Calculated properties

With MACE-MPA-0 (machine-learned potential), we obtain for SnCdCu₂O₄ (P4mm, #99) an E_f of -0.8 eV/atom.
Calculations on Au₂K₂GeSe₄ (Fddd, #70) (constrained to the K₂Ag₂GeSe₄ lattice) with DFT (PBE) yield a lowest zone-center optical phonon frequency (negative if imaginary) of 12.76 cm^-1.
With r²SCAN+D3(BJ), we obtain for ordered HgCl₀.₅I₀.₅ (I4mm, #107) (uniaxial [110] strain of +3%) a lowest zone-center optical phonon frequency (negative if imaginary) of 31.01 cm^-1.
Calculations on rock-salt CaS (+6.75% shear, axes [110] and [001]) with DFT (PBE) yield a mean nearest-neighbor separation of 2.859 angstrom, a shortest center-to-vertex distance in the Ca coordination polyhedron of 2.859 angstrom and a distance from Ca to its farthest first-shell neighbor of 2.860 angstrom.
Calculations on La3Pt2 (R-3) with BLYP yield a mean density of states in a window of roughly ±0.4 eV centred on E_F of 1.050 states/eV per atom.
As measured, AlCuTe2 (chalcopyrite, I-42d) has a density of 5.5 g/cm³. With DFT (PBEsol), we obtain for AlCuTe₂ (P3m1, #156) a calculated density of 5.307 g/cm^3, a mean nearest-neighbor separation of 2.551 angstrom, a cell length a of 4.234 angstrom, a unit cell dimension c of 6.967 angstrom and a mean distance between the copper site and the 4 closest atoms of 2.542 angstrom.
Calculations on InCuNi (P6₃/mmc, #194) with DFT (PBEsol) yield a volume per atom of 14 Å³ per atom.
With WC, we obtain for AuLa (Cmcm, #63) a lowest zone-center optical phonon frequency (negative if imaginary) of 60.11 cm^-1.